Calculated properties

Within rev-vdW-DF2, the reaction iPr-dad* → 2 CH3CH(CH3)NCH* on Al/Co-terminated CoAl(110) (iPr-dad: 1,4-diisopropyl-1,4-diazabutadiene) (remark: this method missed its lab check) is found to have an Ea from the adsorbed reactant of 0.33 eV and a TS energy vs. gas-phase reactant of -2.90 eV.
The C–P complex (C_O–P_Si) in quartz (SiO₂) in P3₂21 (charge 0, spin 1/2, about C1 symmetry, nucleus: O with 2 Si at 1.60 to 1.62 Å, 2.77 Å from the atom with the most spin) was studied in r2SCAN on HSE06 geometries (remark: in a test radical the isotropic part was over 25% off the all-electron value), where its isotropic hyperfine parameter a for ¹⁷O equals -1.88 MHz and its anisotropic ¹⁷O hyperfine coupling constant b (A∥ = a + 2b) equals -1.09 MHz.
a C11b MoSi₂ bicrystal with Ag-for-Si substitution at its (112)[11̄0] symmetric tilt boundary (GB solute coverage = 1.22 atoms nm⁻²) was studied in PBEsol (remark: not checked against measurements), where its segregation energy at the most favorable site relative to the corresponding bulk MoSi₂ site, negative if segregating equals -0.89 eV.
An H atom (neighbours In at 1.77 Å (which has 3 O), Ga at 1.94 Å (4 O); nearest O at 2.30 and 2.65 Å) at an O vacancy holding one H (charge 0; as H on metal; the missing O was bonded to 3 In; nearest metals In at 2.1 Å, In at 2.1 Å, In at 2.2 Å, Zn at 2.9 Å and Ga at 3.5 Å) in amorphous InGaZnO₄ generated with a cooling rate of 3 K/ps was studied in HSE06 on r2SCAN geometries (remark: a learned potential made the glass; it may ionize in a larger cell; this form is never the stable one in HSE06), where its integrated s spin density within the atom's PAW sphere equals 0.026 electrons.
the formation of the SnBr₃⁺/I⁻ ion pair in electron collisions with free SnBr₃I molecules was studied in ωB97M-V//ωB97X-D3(BJ) (remark: not checked against measurements), where its reaction threshold energy from thermochemistry at 0 K equals 7.60 eV.
Within r2SCAN+rVV10, a slab model of the tetragonal HfO₂ (100) surface (P42/nmc, free-standing, 8 cation layers) (orientation given for a 3.6 × 3.6 × 5.2 Å bulk cell, 1 × 2 nitrogen atoms replacing 1 × 3 oxygen atoms per 37 Å² cell on each face) (remark: not checked against measurements; it may have no barrier to the lower form; only metastable) is found to have an average bond length d_avg of surface O coordinated to 2 metal atoms of 2.03 Å, a mean Bader charge of 2-coordinate oxygen at the surface of -1.34 e, an average bond length d_avg of surface O coordinated to 3 metal atoms of 2.11 Å and a mean Bader charge of 3-coordinate oxygen at the surface of -1.32 e.
Os at an interstitial site (Osᵢ) in Si-I (ground-state configuration in each charge state) was studied in r2SCAN, where its lowest principal value of the force dipole tensor at defect charge q = +1, Fermi level at the top of the valence band (positive when it dilates the crystal) equals 0.2 eV, its intermediate principal value of the force dipole tensor (elastic dipole, positive for dilation of the crystal) in the +1 charge state, EF at the valence band top equals 0.2 eV and its P1 in the +1 charge state for EF = Ev (elastic dipole principal values ordered P1 ≥ P2 ≥ P3, positive for dilatation of the crystal) equals 2.6 eV.
Within transition-state theory on rev-vdW-DF2//r2SCAN+rVV10, the reaction N-H* + HfCp(NMe2)3 → N-Hf(C5H5)(NMe2)2* + HNMe2 (HfCp(NMe2)3 = (cyclopentadienyl)tris(dimethylamido)hafnium) at a full inhibitor layer of trichloro(propyl)silane (bound by Si(nPr)Cl3 + H* → SiC3H7Cl2* + HCl; 2.6 per nm²), less one molecule per cell, on a-Si₃N₄ with 4.3 NH₂/nm² and 4.3 NH/nm² (in-plane cell area 1.16 nm², pressure of the gas 10 Pa) (remark: not checked against measurements; its edge-sharing tetrahedra may be unusually reactive; one patch of a glass that a learned potential made; the slab has a lower form; with estimated vibrations) is found to have an Arrhenius activation energy of the reaction from the adsorbed state at 250 °C of 2.01 eV, a log10(k/s⁻¹) from the adsorbed state at 250 °C of -11.0, a log10 kr (reverse reaction, kr in s⁻¹) at 250 °C of 10.7 and a decadic logarithm of the reaction probability per incident molecule at 250 °C of -24.8.
Vacancy-mediated migration of Ga in NiSi in Pnma (substitutional on the Si site, paired with a Si vacancy, b < a < c setting) was studied in PBEsol on r2SCAN geometries (remark: not checked against measurements), where its impurity–vacancy binding energy (positive if attractive) equals -0.06 eV.
Within LAK ΔSCF on r2SCAN geometries, an O atom (of a hydroxyl; neighbours Zn at 2.09 Å (which has 4 O), In at 2.24 Å (6 O), In at 2.26 Å (6 O); H at 0.976 Å; 0.98 Å from the defect) at interstitial H (charge -1; as a hydroxyl; nearest metals Zn at 2.2 Å, Zn at 2.3 Å, In at 2.5 Å, In at 2.6 Å and In at 2.6 Å) in amorphous oxide of In and Zn in the atomic ratio 1:3 (remark: a learned potential made the glass; it may ionize in a larger cell; metals trap two of the electrons, and in HSE06 such forms are almost never as stable as charge +1; includes a lasting rearrangement of the glass; without the cell's charged background, about 0.2 eV higher per unit of positive charge) is found to have an O 1s core-level binding energy shift relative to the O average in the defect-free film of 1.01 eV.
the reaction AlH* → Al* + H* on Al-terminated γ-TiAl(110) was studied in rev-vdW-DF2, where its transition-state Al–H bond length for the bond being broken equals 1.88 Å, its imaginary frequency of the transition state (magnitude, rigid slab) equals 594 cm⁻¹, its net adsorbate charge at the transition state from Bader analysis equals -0.76 e and its ΔZPE‡ (forward) equals -0.05 eV.
Within r2SCAN-D4//ωB97X-D3(BJ), the gas-phase dissociative electron attachment e⁻ + ZnCpCl → ZnCp + Cl⁻ (remark: not checked against measurements) is found to have a reaction threshold energy from thermochemistry at 0 K of 0.76 eV.
AlHI2 adsorbed on Al/Rh-terminated RhAl(110) was studied in rev-vdW-DF2 (remark: a bond is so stretched that an adsorbate may be little more than its pieces; some starts fell apart, so it may be short-lived), where its nearest-neighbour Al_ads–Rh_surf distance equals 2.45 Å, its minimum Al(ads)-Al(surf) bond distance equals 2.88 Å, its nearest-neighbour I_ads–Rh_surf distance equals 2.76 Å, its nearest-neighbour I_ads–Al_surf distance equals 3.01 Å and its intramolecular Al–H bond length of the adsorbed species equals 1.58 Å.
Within ωB97X-D3(BJ), gaseous MgH(vinyl)⁺ (doublet, cation of: hydrido(vinyl)magnesium) is found to have a distance from central Mg to ligand H of 1.657 Å, a distance from central Mg to ligand C of 2.260 Å and a C–Mg–H angle of 178 deg.
a freestanding (010)-oriented monoclinic Hf₀.₅Zr₀.₅O₂ (P21/c) thin film with a thickness of 6 cation layers (alternating planes of hafnium and zirconium, uptake of 2 HCl per 27 Å² cell on each face) was studied in r2SCAN+rVV10 (remark: not checked against measurements), where its mean cation–OH bond distance for 2-fold coordinated OH at the surface equals 2.09 Å and its mean net Bader charge of OH bridging 2 cations at the surface equals -0.66 e.
Within transition-state theory on optB88-vdW//r2SCAN+rVV10, the reaction O-H* + HfCl4 → O-HfCl3* + HCl at a full inhibitor layer of trimethoxy(propyl)silane (bound by Si(nPr)(OMe)3 + H* → SiC5H13O2* + CH4O; 1.8 per nm²) on TiN(111) covered by a complete O layer continuing the N sublattice, with H on one third of the O atoms (in-plane cell area 1.62 nm², pressure of the gas 10 Pa) (remark: not checked against measurements; an unconfirmed saddle; other bonds change too; the separated products may be too high; with estimated vibrations) is found to have a log10 of the net rate per site in s⁻¹ at 150 °C, ignoring competing reactions of -2.3, a log10 of the net rate per site in s⁻¹ at 250 °C, ignoring competing reactions of -2.2 and a log10 of the net rate per site in s⁻¹ at 350 °C, ignoring competing reactions of -2.1.
Within PBEsol, an isolated Cu adatom on Cu(100) with in-surface Cr at a concentration of 1/4 ML (remark: not checked against measurements; the added element's arrangement is assumed) is found to have a minimum activation energy for surface diffusion by hopping of 0.624 eV and an adatom–substrate atom exchange barrier of 0.861 eV.
Within HSE06, an O vacancy with added N near the interface of amorphous HfO2 on amorphous InGaZn4O7 (2.7 Å into the amorphous InGaZn4O7 from interface 1) (remark: one site in one model; includes a wider rearrangement of the stack; a lower structure may be missing; not checked against measurements) is found to have an energy gain on capture of a free N atom (positive if bound) without change of the charge state +2 of 2.04 eV, an Eb(N) at EF = EV of a-InGaZn₄O₇ (vs. free N atom, Eb > 0 means bound) of 3.51 eV, a binding energy of N relative to a free N atom (positive if bound), Fermi level at midgap of amorphous InGaZn₄O₇ of 2.27 eV and a detachment energy of nitrogen as a free atom when the Fermi level lies at the conduction band edge of amorphous InGaZn₄O₇ of 3.86 eV.
polar Pca2₁ orthorhombic Hf₀.₅Zr₀.₅O₂ ((001) layer under equibiaxial strain of -2%, one Hf₁₆Zr₁₆O₆₄ special quasi-random cell, domain-wall-free polarization reversal through the tetragonal phase) was studied in LDA (remark: not checked against measurements), where its polarisation switching barrier equals 57.0 meV per formula unit and its half the switched polarization along c equals 62.1 μC/cm2.
The reaction RuCp2 → C10H9Ru* + H* (by C-H scission; RuCp2 = bis(cyclopentadienyl)ruthenium) at a full inhibitor layer of butanal (bound by butanal → C4H7O* + ½ H2; 3.8 per nm²), less one molecule per cell, on clean Ru(0001) surface (in-plane cell area 1.57 nm², pressure of the gas 10 Pa) was studied in transition-state theory on optB88-vdW//r2SCAN+rVV10 (remark: not checked against measurements; the inhibitors move aside, over an unknown barrier; with estimated vibrations), where its Arrhenius activation energy of the reaction from the adsorbed state at 250 °C equals 0.35 eV, its log10(k/s⁻¹) from the adsorbed state at 250 °C equals 8.7, its log10 kr (reverse reaction, kr in s⁻¹) at 250 °C equals 5.2 and its decadic logarithm of the reaction probability per incident molecule at 250 °C equals 0.0.
Within ωB97X-D3(BJ), gaseous AlH2(SiMe3) (name: dihydrido(trimethylsilyl)aluminium) is found to have an E_ZPE of 3.397 eV.
Within transition-state theory on rev-vdW-DF2//r2SCAN+rVV10, the reaction Ru(EtCp)2 → C14H17Ru* + H* (by C-H scission; Ru(EtCp)2 = bis(ethylcyclopentadienyl)ruthenium) at a full inhibitor layer of bis(dimethylamino)dimethylsilane (bound by SiMe2(NMe2)2 → SiC4H12N* + C2H6N*; 1.3 per nm²) on clean W(110) surface (in-plane cell area 1.48 nm², pressure of the gas 10 Pa) (remark: not checked against measurements; an unconfirmed saddle; assumes that the H is carried off; the inhibitors move aside, over an unknown barrier; with estimated vibrations) is found to have a log10 of the net rate per site in s⁻¹ at 150 °C, ignoring competing reactions of -9.0, a log10 of the net rate per site in s⁻¹ at 250 °C, ignoring competing reactions of -7.6 and a log10 of the net rate per site in s⁻¹ at 350 °C, ignoring competing reactions of -6.7.
the gas-phase dissociative electron attachment e⁻ + BBr3(SMe2) → BBr2(SMe2)⁻ (as loosely held pieces) + Br was studied in CCSD(T)//ωB97X-D3(BJ) (remark: not checked against measurements; a ground state's spin is unsure), where its reaction threshold energy from thermochemistry at 0 K equals 3.00 eV.
Within r2SCAN, GaAs in F4̄3m (uniaxial tension along [100] superimposed on a constant hydrostatic tensile stress of 2 GPa, other stress components relaxed, stress and strain relative to the hydrostatic state) is found to have a d(Ga–As) of the most stretched bond at tensile strain ε = 27.5% of 2.671 Å, a d(Ga–As) of the most stretched bond at tensile strain ε = 30% of 2.692 Å, a d(Ga–As) of the most stretched bond at tensile strain ε = 32.5% of 2.713 Å, a d(Ga–As) of the most stretched bond at tensile strain ε = 35% of 2.732 Å and a d(Ga–As) of the most stretched bond at tensile strain ε = 37.5% of 2.745 Å.